crystal & space group & method & remark & formation energy [eV per atom] & expt. \\
\hline
alpha-MgSO₄ & - & DFT-LDA & doubtful: it includes the strain energy of another functional's geometry & -2.32 & formation enthalpy -1284.9 kJ/mol (298 K) \\
EuHfO2Cl2 & P4mm & r2SCAN meta-GGA & doubtful: it includes the strain energy of another functional's geometry & -3.03 & - \\
ordered Al₀.₅Ga₁.₅O₃ & Cm, No. 8 & r2SCAN meta-GGA & doubtful: it includes the strain energy of another functional's geometry & -2.40 & - \\
AlB5N4P2 & Cm & DFT (PBEsol) & - & -0.56 & - \\
In₆PNAs₄ & Pmm2, No. 25 & PET-OMat-S (machine-learned potential) & - & -0.12 & - \\
LaCrAl₄ & Pmma, No. 51 & DFT (PBE) & - & -0.26 & - \\
In₄PAsSb₂ & R3m, No. 160 & DFT-LDA & doubtful: it includes the strain energy of another functional's geometry & -0.10 & - \\
HfZr₃Ti₂N₆ & Amm2, No. 38 & TPSS & doubtful: it includes the strain energy of another functional's geometry & -1.80 & - \\